Calculated properties

regular Si-Si bond with added H and F near the interface of SiO2 on Si0.75Ge0.25(001) strained to Si, 1.6 Å into the Si0.75Ge0.25 from interface 1 / HISS (remark: one site in one model; one charge is only metastable; the passivant doesn't stay bonded at the defect; the defect moves or rebonds away from this site; the same calculation in HSE06 missed its lab check) / Et − Ev (+2/+1), Si0.75Ge0.25: -0.80 eV
an O vacancy near the interface of HfO2/SiO2 on Si0.75Ge0.25(001) strained to Si, 1.3 Å into the amorphous SiO2 from interface 1, the upper (001) face of Si0.75Ge0.25 against SiO2 / HISS (remark: one site in one model; one charge is only metastable; the same calculation in HSE06 missed its lab check) / Et − Ev (+2/0), Si0.75Ge0.25: -0.37 eV / Et − Ev (+1/0), Si0.75Ge0.25: -0.97 eV